DFT results

Compound, Case, Method, Remark, ¹¹⁵In nuclear quadrupole coupling constant [MHz]
cubic In2O3, "Si-for-In substitution neighboring the O self-interstitial, charge +2, spin 1/2, on the In site with 6 O at a mean 2.19 Å, about C1 symmetry, nucleus: In with 6 O at 2.07 to 2.49 Å, 3.09 Å from the atom with the most spin", PBEsol on HSE06 geometries, "the sign means little, as η is near 1", -88.1